Relaxed structures from a DFT study of interstitial Cu at the intrinsic stacking fault on (111) in SiC (F-43m)

They can include metastable forms, forms that only their symmetry keeps from distorting, and reference structures, such as a clean host or a free molecule. Many lattices were held, and may come from another functional. Learned potentials proposed many of the starting structures, and made any amorphous part.

A periodic cell with the fault and a point defect at one site (132 C, 1 Cu and 132 Si atoms, charge +1), relaxed in r2SCAN:
265
Lattice="9.2362 -5.3325 0 0 10.6651 0 0 0 27.6685" pbc="T T T"
Si 4.619 -2.667 0.001
Si 7.696 -2.668 0.004
Si 3.08 -0.001 0.004
Si 6.16 -0.002 0.003
Si 1.54 2.666 0.004
Si 4.62 2.665 0.004
Si 7.697 2.666 0.001
Si 0.001 5.333 0.004
Si 3.079 5.333 0.004
Si 6.156 5.331 0.003
Si 1.54 8.001 0.003
Si -0.001 10.664 0.004
C 4.619 -2.666 1.883
C 7.697 -2.667 1.885
C 0 0 1.885
C 3.08 0 1.885
C 6.159 -0.001 1.885
C 1.54 2.666 1.885
C 4.619 2.666 1.885
C 7.697 2.666 1.883
C 0.001 5.333 1.885
C 3.079 5.333 1.885
C 6.157 5.332 1.885
C 1.54 8 1.885
Si 6.158 -3.555 2.51
Si 1.54 -0.888 2.511
Si 4.619 -0.889 2.51
Si 7.698 -0.889 2.511
Si 0 1.777 2.511
Si 3.08 1.777 2.511
Si 6.158 1.777 2.51
Si 1.54 4.444 2.511
Si 4.618 4.443 2.511
Si 7.697 4.443 2.51
Si 0.001 7.111 2.51
Si 3.079 7.111 2.51
C 6.157 -3.555 4.394
C 1.54 -0.888 4.394
C 4.619 -0.889 4.394
C 7.698 -0.889 4.394
C 0 1.777 4.394
C 3.079 1.777 4.394
C 6.158 1.777 4.394
C 1.54 4.444 4.394
C 4.618 4.444 4.394
C 7.697 4.444 4.394
C 0 7.11 4.394
C 3.079 7.11 4.394
Si 7.697 -4.444 5.018
Si 3.079 -1.777 5.018
Si 6.158 -1.778 5.018
Si 1.54 0.889 5.018
Si 4.619 0.889 5.018
Si 7.697 0.889 5.018
Si 0 3.555 5.018
Si 3.079 3.555 5.018
Si 6.157 3.555 5.018
Si 1.54 6.221 5.018
Si 4.618 6.221 5.018
Si 0 8.888 5.018
C 7.697 -4.444 6.904
C 3.079 -1.777 6.903
C 6.158 -1.778 6.903
C 1.539 0.889 6.904
C 4.618 0.889 6.904
C 7.697 0.889 6.903
C 0 3.555 6.904
C 3.078 3.555 6.904
C 6.157 3.555 6.903
C 1.539 6.222 6.904
C 4.618 6.221 6.903
C 0 8.888 6.903
Si 4.618 -2.666 7.524
Si 7.697 -2.666 7.525
Si 0 0 7.525
Si 3.078 0.001 7.525
Si 6.158 0 7.525
Si 1.539 2.666 7.527
Si 4.618 2.666 7.525
Si 7.697 2.666 7.524
Si 0 5.332 7.525
Si 3.078 5.332 7.525
Si 6.157 5.333 7.525
Si 1.539 7.999 7.524
C 4.618 -2.666 9.412
C 7.697 -2.667 9.413
C 0 0 9.414
C 3.078 0 9.414
C 6.157 0 9.412
C 1.539 2.666 9.416
C 4.617 2.666 9.413
C 7.697 2.666 9.412
C 0 5.332 9.413
C 3.078 5.332 9.413
C 6.157 5.332 9.412
C 1.539 7.999 9.412
Si 6.157 -3.555 10.03
Si 1.539 -0.889 10.033
Si 4.618 -0.889 10.031
Si 7.697 -0.889 10.032
Si 0 1.777 10.034
Si 3.079 1.777 10.034
Si 6.157 1.777 10.03
Si 1.539 4.444 10.034
Si 4.618 4.444 10.032
Si 7.697 4.444 10.031
Si 0 7.11 10.031
Si 3.078 7.11 10.031
C 6.158 -3.555 11.919
C 4.617 -0.889 11.919
C 7.695 -0.888 11.923
C -0.001 1.777 11.926
C 3.079 1.777 11.926
C 6.157 1.777 11.919
C 1.539 4.444 11.926
C 4.619 4.444 11.923
C 7.697 4.444 11.919
C 0 7.109 11.919
C 3.078 7.109 11.919
C 1.539 9.775 11.923
Si 6.154 -1.779 12.542
Si 9.234 -1.777 12.546
Si 1.539 0.887 12.546
Si 4.62 0.887 12.545
Si 7.696 0.892 12.542
Si 3.08 3.556 12.546
Si 6.16 3.554 12.542
Si 9.233 3.552 12.542
Si 1.539 6.224 12.545
Si 4.618 6.224 12.542
Si 7.694 6.22 12.545
Si 3.081 8.885 12.542
C 6.149 -1.779 14.437
C 9.23 -1.775 14.447
C 1.539 0.882 14.447
C 4.621 0.886 14.441
C 7.693 0.895 14.437
C 9.231 3.548 14.437
C 3.084 3.558 14.447
C 6.165 3.554 14.437
C 1.539 6.225 14.441
C 4.621 6.228 14.437
C 7.693 6.219 14.441
C 3.083 8.881 14.437
Si 7.676 -0.878 15.038
Si 4.638 4.455 15.038
Si 1.539 9.753 15.039
Si 6.159 -3.552 15.069
Si 9.23 -3.559 15.056
Si 4.614 -0.89 15.069
Si 3.084 1.773 15.056
Si 6.156 1.781 15.069
Si 9.233 1.774 15.069
Si 1.539 4.45 15.056
Si 7.7 4.443 15.069
Si 3.081 7.106 15.069
C 9.211 -3.57 16.949
C 7.613 -0.841 16.935
C 3.103 1.763 16.949
C 1.539 4.471 16.948
C 4.701 4.491 16.935
C 1.539 9.68 16.936
C 6.163 -3.542 16.968
C 4.603 -0.891 16.968
C 6.151 1.79 16.968
C 9.227 1.765 16.968
C 7.711 4.442 16.968
C 3.087 7.097 16.968
Si 9.083 -1.691 17.527
Si 1.539 0.713 17.529
Si 3.232 3.642 17.528
Si 6.124 -1.777 17.603
Si 4.627 0.883 17.603
Si 7.679 0.915 17.603
Si 9.221 3.526 17.603
Si 6.19 3.556 17.603
Si 1.539 6.23 17.603
Si 4.635 6.248 17.603
Si 7.688 6.215 17.603
Si 3.093 8.858 17.603
Cu 1.539 2.669 18.269
C 6.152 -1.776 19.488
C 9.208 -1.763 19.515
C 1.539 0.856 19.515
C 4.618 0.888 19.489
C 7.692 0.891 19.488
C 9.235 3.548 19.488
C 3.107 3.57 19.514
C 6.163 3.556 19.488
C 1.539 6.22 19.489
C 4.622 6.224 19.488
C 7.697 6.22 19.489
C 3.08 8.881 19.488
Si 7.682 -2.671 20.132
Si 3.09 -0.012 20.132
Si 6.157 -0.001 20.126
Si 9.233 0.014 20.132
Si 4.633 2.661 20.132
Si 7.697 2.665 20.127
Si 3.082 5.346 20.132
Si 6.158 5.332 20.126
Si 9.225 5.321 20.132
Si 1.539 7.997 20.126
Si 4.618 7.998 20.127
Si 1.539 2.664 20.337
C 4.618 -2.667 22.01
C 7.695 -2.67 22.017
C 3.082 -0.001 22.016
C 6.159 -0.002 22.009
C 4.62 2.663 22.017
C 7.697 2.665 22.01
C 0.002 5.335 22.017
C 3.077 5.335 22.017
C 6.156 5.331 22.009
C 9.233 5.331 22.016
C 1.539 8 22.009
C 1.539 2.665 22.129
Si 1.54 -0.89 22.646
Si 4.623 -0.892 22.647
Si 7.697 -0.889 22.647
Si 6.162 1.774 22.647
Si 4.619 4.443 22.647
Si 7.692 4.441 22.647
Si 0 7.114 22.647
Si 3.078 7.114 22.647
Si 6.153 7.106 22.647
Si 9.211 -3.57 22.68
Si 3.104 1.762 22.68
Si 1.539 4.472 22.68
C 9.23 -3.56 24.547
C 1.54 -0.889 24.527
C 4.621 -0.89 24.528
C 7.698 -0.89 24.528
C 3.086 1.773 24.547
C 6.16 1.775 24.528
C 4.618 4.443 24.527
C 7.695 4.442 24.528
C 1.54 4.451 24.547
C 0.001 7.112 24.528
C 3.078 7.112 24.528
C 6.156 7.108 24.528
Si 3.08 -1.777 25.159
Si 6.158 -1.78 25.16
Si 9.234 -1.777 25.168
Si 1.54 0.885 25.168
Si 4.625 0.884 25.169
Si 7.699 0.888 25.16
Si 3.082 3.556 25.168
Si 6.157 3.553 25.159
Si 1.54 6.228 25.168
Si 4.617 6.221 25.159
Si 7.69 6.217 25.168
Si -0.001 8.888 25.159
C 3.08 -1.777 27.04
C 6.159 -1.779 27.04
C 1.54 0.887 27.045
C 4.622 0.887 27.046
C 7.698 0.888 27.04
C 0 3.555 27.045
C 3.08 3.555 27.045
C 6.157 3.554 27.04
C 1.54 6.224 27.046
C 4.618 6.221 27.04
C 7.694 6.219 27.046
C 0 8.888 27.04

A periodic cell with the fault and a point defect at one site (132 C, 1 Cu and 132 Si atoms, charge +1), relaxed in r2SCAN:
265
Lattice="9.2362 -5.3325 0 0 10.6651 0 0 0 27.6685" pbc="T T T"
C 4.621 -2.668 1.875
C 7.7 -2.668 1.875
C 0.003 -0.002 1.875
C 3.082 -0.002 1.875
C 6.16 -0.002 1.875
C 1.543 2.664 1.874
C 4.621 2.664 1.875
C 7.7 2.664 1.875
C 0.003 5.331 1.875
C 3.082 5.33 1.875
C 6.161 5.331 1.875
C 1.542 7.997 1.875
Si 6.161 -3.557 2.498
Si 1.542 -0.891 2.498
Si 4.621 -0.891 2.498
Si 7.7 -0.89 2.498
Si 0.003 1.776 2.497
Si 3.081 1.776 2.497
Si 6.16 1.776 2.498
Si 1.542 4.442 2.497
Si 4.621 4.442 2.498
Si 7.7 4.442 2.498
Si 0.003 7.108 2.498
Si 3.082 7.108 2.498
C 6.16 -3.556 4.386
C 1.541 -0.891 4.386
C 4.62 -0.89 4.386
C 7.699 -0.89 4.386
C 0.003 1.776 4.385
C 3.08 1.776 4.385
C 6.159 1.776 4.386
C 1.542 4.442 4.385
C 4.621 4.443 4.386
C 7.699 4.442 4.386
C 0.002 7.108 4.385
C 3.081 7.108 4.386
Si 7.7 -4.445 5.005
Si 3.081 -1.779 5.007
Si 6.159 -1.779 5.006
Si 1.541 0.887 5.006
Si 4.619 0.888 5.005
Si 7.699 0.888 5.006
Si 0.002 3.554 5.006
Si 3.081 3.554 5.005
Si 6.16 3.554 5.007
Si 1.541 6.219 5.005
Si 4.621 6.22 5.007
Si 0.002 8.886 5.006
C 7.7 -4.444 6.895
C 6.158 -1.778 6.897
C 1.541 0.887 6.896
C 4.618 0.888 6.895
C 7.697 0.888 6.897
C 0.002 3.554 6.896
C 3.081 3.554 6.896
C 6.16 3.554 6.897
C 1.541 6.218 6.895
C 4.621 6.221 6.897
C 0.002 8.885 6.897
C 3.081 8.885 6.897
Si 4.62 -2.667 7.518
Si 7.698 -2.666 7.513
Si 3.08 -0.002 7.513
Si 6.156 0.001 7.514
Si 1.541 2.665 7.513
Si 4.621 2.666 7.513
Si 7.699 2.665 7.518
Si 0.001 5.332 7.513
Si 3.082 5.332 7.513
Si 6.163 5.333 7.514
Si 1.541 7.994 7.513
Si 0.002 10.663 7.513
C 4.62 -2.667 9.412
C 7.697 -2.664 9.406
C 3.079 -0.005 9.406
C 6.151 0.004 9.404
C 9.234 -0.001 9.406
C 1.541 2.665 9.407
C 4.623 2.668 9.406
C 7.699 2.665 9.412
C 3.085 5.331 9.406
C 6.168 5.336 9.405
C 1.542 7.988 9.404
C 0.004 10.66 9.406
Si 6.16 -3.554 10.031
Si 9.235 -3.558 10.015
Si 4.618 -0.891 10.031
Si 7.687 -0.883 10.012
Si 3.084 1.774 10.015
Si 6.159 1.779 10.031
Si 1.541 4.446 10.015
Si 4.632 4.449 10.012
Si 7.702 4.442 10.031
Si 0 7.107 10.031
Si 3.083 7.107 10.031
Si 1.541 9.761 10.012
C 6.162 -3.551 11.926
C 9.227 -3.563 11.911
C 4.614 -0.891 11.925
C 7.66 -0.868 11.902
C 3.092 1.77 11.911
C 6.157 1.782 11.925
C 9.235 1.771 11.925
C 7.706 4.442 11.926
C 1.542 4.455 11.911
C 4.659 4.464 11.902
C 3.085 7.103 11.925
C 1.542 9.73 11.902
Si 9.17 -1.739 12.493
Si 1.541 0.808 12.493
Si 3.149 3.593 12.493
Si 6.146 -1.778 12.558
Si 4.627 0.884 12.554
Si 7.691 0.899 12.558
Si 9.233 3.541 12.558
Si 6.174 3.555 12.558
Si 1.542 6.227 12.554
Si 4.628 6.231 12.558
Si 7.693 6.216 12.554
Si 3.087 8.874 12.558
Cu 1.543 2.666 13.864
C 6.155 -1.78 14.453
C 9.173 -1.741 14.475
C 1.542 0.81 14.474
C 4.648 0.871 14.451
C 7.698 0.892 14.453
C 3.149 3.591 14.474
C 6.167 3.553 14.453
C 4.624 6.225 14.452
C 7.673 6.204 14.452
C 1.543 6.251 14.452
C 0 8.881 14.453
C 3.085 8.881 14.452
Si 4.623 -0.902 15.093
Si 7.666 -0.871 15.103
Si 6.172 1.781 15.093
Si 9.23 1.783 15.094
Si 7.699 4.43 15.094
Si 4.655 4.461 15.102
Si 3.092 7.115 15.094
Si 6.15 7.113 15.094
Si 1.543 9.735 15.102
Si 9.15 -3.609 15.16
Si 3.172 1.724 15.16
Si 1.543 4.546 15.16
C 6.162 -3.556 16.983
C 9.233 -3.561 17.011
C 4.621 -0.892 16.983
C 7.694 -0.887 16.986
C 3.09 1.772 17.011
C 6.162 1.777 16.983
C 1.543 4.45 17.01
C 4.629 4.446 16.985
C 7.702 4.441 16.983
C 0.003 7.108 16.983
C 3.084 7.108 16.983
C 1.543 9.766 16.985
Si 3.085 -1.781 17.62
Si 6.159 -1.78 17.62
Si 9.23 -1.773 17.625
Si 1.543 0.875 17.625
Si 4.635 0.879 17.632
Si 7.7 0.89 17.62
Si 3.093 3.559 17.625
Si 6.164 3.552 17.62
Si 1.544 6.234 17.632
Si 4.623 6.222 17.62
Si 7.688 6.212 17.632
Si 0.002 8.883 17.62
C 3.084 -1.78 19.497
C 6.161 -1.78 19.497
C 1.544 0.885 19.498
C 4.626 0.884 19.504
C 7.701 0.888 19.497
C 0.002 3.554 19.498
C 3.085 3.554 19.498
C 6.162 3.552 19.497
C 1.544 6.223 19.503
C 4.622 6.22 19.497
C 7.698 6.217 19.503
C 0.004 8.885 19.497
Si 4.622 -2.669 20.131
Si 7.699 -2.669 20.132
Si 3.084 -0.004 20.132
Si 6.165 -0.004 20.133
Si 1.544 2.664 20.129
Si 4.625 2.664 20.132
Si 7.701 2.664 20.131
Si 0.004 5.333 20.132
Si 3.084 5.332 20.132
Si 6.159 5.329 20.133
Si 1.544 8 20.133
Si 0.003 10.661 20.132
C 4.623 -2.669 22.01
C 7.701 -2.669 22.01
C 0.004 -0.003 22.011
C 3.083 -0.003 22.011
C 6.163 -0.003 22.012
C 1.544 2.664 22.008
C 4.623 2.664 22.011
C 7.701 2.664 22.01
C 0.004 5.331 22.01
C 3.083 5.331 22.011
C 6.161 5.33 22.012
C 1.544 7.998 22.011
Si 6.162 -3.558 22.641
Si 1.544 -0.891 22.642
Si 4.623 -0.891 22.641
Si 7.702 -0.891 22.642
Si 0.005 1.775 22.64
Si 3.083 1.775 22.64
Si 6.163 1.775 22.641
Si 1.544 4.442 22.64
Si 4.622 4.441 22.642
Si 7.701 4.441 22.641
Si 0.004 7.108 22.641
Si 3.083 7.108 22.641
C 6.162 -3.558 24.522
C 1.544 -0.891 24.522
C 4.623 -0.892 24.522
C 7.702 -0.892 24.522
C 0.005 1.775 24.521
C 3.083 1.775 24.521
C 6.163 1.775 24.522
C 1.544 4.441 24.521
C 4.623 4.441 24.522
C 7.702 4.441 24.522
C 0.005 7.108 24.521
C 3.084 7.107 24.522
Si 7.702 -4.446 25.149
Si 3.084 -1.78 25.149
Si 6.162 -1.78 25.15
Si 1.544 0.886 25.149
Si 4.623 0.886 25.149
Si 7.702 0.886 25.149
Si 0.005 3.552 25.149
Si 3.083 3.552 25.149
Si 6.162 3.552 25.149
Si 1.544 6.219 25.149
Si 4.623 6.219 25.15
Si 0.005 8.885 25.149
C 7.701 -4.446 27.032
C 3.083 -1.78 27.033
C 6.161 -1.78 27.033
C 1.543 0.886 27.032
C 4.622 0.886 27.032
C 7.701 0.886 27.033
C 0.004 3.553 27.032
C 3.083 3.552 27.032
C 6.161 3.553 27.033
C 1.543 6.219 27.032
C 4.622 6.219 27.033
C 0.004 8.885 27.033
Si 4.622 -2.669 27.658
Si 7.701 -2.668 27.658
Si 0.004 -0.002 27.658
Si 3.082 -0.002 27.658
Si 6.161 -0.002 27.658
Si 1.543 2.664 27.658
Si 4.622 2.664 27.658
Si 7.701 2.664 27.658
Si 0.004 5.33 27.658
Si 3.083 5.33 27.658
Si 6.162 5.33 27.658
Si 1.543 7.996 27.658

A periodic cell with the fault and a point defect at one site (132 C, 1 Cu and 132 Si atoms, charge +1), relaxed in r2SCAN:
265
Lattice="9.2362 -5.3325 0 0 10.6651 0 0 0 27.6685" pbc="T T T"
C 4.621 -2.665 1.877
C 7.7 -2.665 1.877
C 0.003 0.002 1.878
C 3.082 0.002 1.877
C 6.161 0.002 1.877
C 1.542 2.668 1.877
C 4.621 2.668 1.877
C 7.7 2.668 1.877
C 0.003 5.334 1.877
C 3.082 5.334 1.877
C 6.161 5.334 1.877
C 1.543 8.001 1.877
Si 6.161 -3.553 2.503
Si 1.542 -0.887 2.503
Si 4.621 -0.887 2.503
Si 7.7 -0.887 2.503
Si 0.003 1.779 2.503
Si 3.082 1.779 2.503
Si 6.161 1.779 2.503
Si 1.542 4.446 2.503
Si 4.621 4.445 2.503
Si 7.7 4.446 2.503
Si 0.003 7.112 2.503
Si 3.082 7.112 2.503
C 6.16 -3.554 4.388
C 1.542 -0.887 4.389
C 4.621 -0.887 4.388
C 7.7 -0.887 4.388
C 0.003 1.779 4.389
C 3.081 1.779 4.388
C 6.16 1.779 4.388
C 1.542 4.445 4.388
C 4.621 4.445 4.388
C 7.7 4.445 4.389
C 0.003 7.112 4.388
C 3.081 7.112 4.388
Si 7.7 -4.442 5.012
Si 3.081 -1.776 5.011
Si 6.16 -1.776 5.011
Si 1.542 0.89 5.012
Si 4.621 0.89 5.011
Si 7.7 0.891 5.011
Si 0.003 3.557 5.011
Si 3.081 3.556 5.011
Si 6.16 3.557 5.011
Si 1.542 6.223 5.011
Si 4.621 6.223 5.011
Si 0.003 8.889 5.012
C 7.699 -4.443 6.9
C 3.081 -1.776 6.899
C 6.16 -1.776 6.899
C 1.541 0.89 6.9
C 4.62 0.89 6.899
C 7.699 0.89 6.899
C 0.002 3.556 6.899
C 3.081 3.556 6.899
C 6.16 3.556 6.899
C 1.541 6.223 6.899
C 4.621 6.223 6.899
C 0.002 8.889 6.9
Si 4.62 -2.665 7.519
Si 7.699 -2.665 7.52
Si 0.002 0.001 7.521
Si 3.081 0.001 7.52
Si 6.16 0.001 7.518
Si 1.542 2.668 7.52
Si 4.62 2.668 7.519
Si 7.699 2.667 7.52
Si 0.002 5.334 7.519
Si 3.081 5.334 7.518
Si 6.16 5.334 7.52
Si 1.542 8 7.52
C 4.62 -2.665 9.409
C 7.699 -2.665 9.411
C 0.002 0.001 9.413
C 3.082 0.002 9.41
C 6.16 0.001 9.406
C 1.542 2.668 9.411
C 4.621 2.668 9.409
C 7.699 2.667 9.411
C 0.002 5.333 9.409
C 3.081 5.334 9.406
C 6.159 5.334 9.411
C 1.542 7.999 9.411
Si 6.158 -3.553 10.028
Si 1.543 -0.888 10.028
Si 4.622 -0.887 10.027
Si 7.698 -0.886 10.027
Si 0.002 1.78 10.028
Si 3.083 1.78 10.028
Si 6.159 1.777 10.027
Si 1.543 4.446 10.027
Si 4.618 4.446 10.027
Si 7.698 4.444 10.028
Si 0.002 7.109 10.028
Si 3.082 7.109 10.027
C 6.157 -3.552 11.919
C 1.545 -0.89 11.923
C 4.625 -0.887 11.918
C 7.696 -0.884 11.918
C 0.002 1.783 11.923
C 3.084 1.78 11.919
C 6.158 1.775 11.918
C 1.544 4.448 11.918
C 4.616 4.446 11.918
C 7.696 4.443 11.923
C 0.002 7.108 11.919
C 3.083 7.107 11.918
Si 7.695 -4.44 12.534
Si 3.093 -1.783 12.53
Si 6.162 -1.776 12.548
Si 1.546 0.893 12.535
Si 4.62 0.888 12.548
Si 7.697 0.891 12.548
Si 6.148 3.549 12.53
Si 0.002 3.57 12.53
Si 3.079 3.557 12.548
Si 1.543 6.224 12.548
Si 4.621 6.22 12.548
Si 0.002 8.883 12.534
C 7.689 -4.436 14.435
C 3.12 -1.798 14.425
C 6.167 -1.775 14.447
C 1.552 0.896 14.435
C 4.618 0.884 14.447
C 7.696 0.895 14.447
C 6.122 3.534 14.425
C 0.003 3.601 14.425
C 3.075 3.557 14.447
C 1.546 6.228 14.447
C 4.624 6.216 14.447
C 0.003 8.877 14.435
Si 1.61 -0.927 15.013
Si 0.003 1.857 15.013
Si 7.632 4.406 15.013
Si 6.154 -3.55 15.075
Si 4.635 -0.889 15.079
Si 7.694 -0.875 15.079
Si 3.088 1.782 15.075
Si 6.152 1.767 15.079
Si 4.607 4.444 15.079
Si 1.548 4.458 15.079
Si 0.003 7.104 15.075
Si 3.089 7.1 15.079
Cu 0.004 0.002 16.385
C 6.133 -3.537 16.973
C 1.609 -0.926 16.997
C 4.627 -0.887 16.974
C 7.697 -0.883 16.974
C 3.11 1.795 16.973
C 6.158 1.774 16.974
C 0.003 1.856 16.997
C 4.616 4.446 16.974
C 7.634 4.407 16.997
C 1.546 4.45 16.974
C 0.003 7.079 16.973
C 3.085 7.106 16.974
Si 3.116 -1.795 17.621
Si 6.16 -1.764 17.61
Si 4.633 0.885 17.61
Si 7.69 0.883 17.61
Si 6.127 3.537 17.62
Si 0.003 3.595 17.621
Si 3.083 3.569 17.61
Si 1.553 6.216 17.61
Si 4.61 6.217 17.61
Si 7.61 -4.39 17.677
Si 1.633 0.942 17.677
Si 0.003 8.785 17.677
C 7.693 -4.438 19.523
C 3.089 -1.78 19.5
C 6.162 -1.775 19.493
C 1.55 0.895 19.522
C 4.622 0.889 19.493
C 7.699 0.891 19.493
C 0.003 3.564 19.499
C 3.081 3.558 19.493
C 6.155 3.553 19.499
C 1.544 6.224 19.493
C 4.621 6.221 19.493
C 0.003 8.88 19.522
Si 4.627 -2.668 20.133
Si 7.7 -2.651 20.141
Si 0.003 0.001 20.136
Si 3.094 -0.005 20.141
Si 6.161 0.002 20.13
Si 1.543 2.681 20.141
Si 4.616 2.665 20.133
Si 7.689 2.661 20.141
Si 0.003 5.34 20.133
Si 3.082 5.334 20.13
Si 6.149 5.328 20.141
Si 1.555 7.993 20.141
C 4.624 -2.666 22.012
C 7.701 -2.662 22.016
C 0.004 0.002 22.011
C 3.085 0 22.016
C 6.161 0.002 22.01
C 1.543 2.671 22.016
C 4.62 2.667 22.011
C 7.698 2.667 22.016
C 0.004 5.337 22.011
C 3.082 5.334 22.01
C 6.159 5.332 22.016
C 1.546 7.999 22.016
Si 6.162 -3.553 22.646
Si 1.545 -0.888 22.645
Si 4.625 -0.889 22.645
Si 7.701 -0.884 22.645
Si 0.004 1.781 22.645
Si 3.082 1.779 22.646
Si 6.159 1.778 22.645
Si 1.543 4.449 22.646
Si 4.619 4.444 22.646
Si 7.699 4.445 22.645
Si 0.004 7.112 22.646
Si 3.085 7.11 22.646
C 6.162 -3.553 24.524
C 1.544 -0.887 24.524
C 4.623 -0.887 24.524
C 7.701 -0.886 24.524
C 0.004 1.78 24.524
C 3.083 1.779 24.524
C 6.161 1.779 24.524
C 1.544 4.447 24.524
C 4.622 4.445 24.524
C 7.701 4.446 24.524
C 0.004 7.113 24.524
C 3.084 7.112 24.524
Si 7.701 -4.442 25.154
Si 3.084 -1.776 25.154
Si 6.162 -1.776 25.154
Si 1.544 0.891 25.154
Si 4.622 0.89 25.154
Si 7.701 0.891 25.154
Si 0.004 3.558 25.154
Si 3.083 3.557 25.154
Si 6.161 3.557 25.154
Si 1.544 6.224 25.154
Si 4.623 6.223 25.154
Si 0.004 8.89 25.154
C 7.701 -4.442 27.035
C 3.083 -1.776 27.035
C 6.161 -1.776 27.035
C 1.543 0.891 27.035
C 4.622 0.89 27.035
C 7.701 0.891 27.035
C 0.004 3.557 27.035
C 3.082 3.557 27.035
C 6.161 3.557 27.035
C 1.543 6.223 27.035
C 4.622 6.223 27.035
C 0.004 8.89 27.035
Si 4.622 -2.664 27.662
Si 7.701 -2.664 27.663
Si 0.004 0.002 27.663
Si 3.082 0.002 27.663
Si 6.161 0.002 27.663
Si 1.543 2.668 27.663
Si 4.622 2.668 27.662
Si 7.701 2.668 27.663
Si 0.004 5.335 27.662
Si 3.082 5.334 27.663
Si 6.161 5.334 27.663
Si 1.543 8.001 27.663
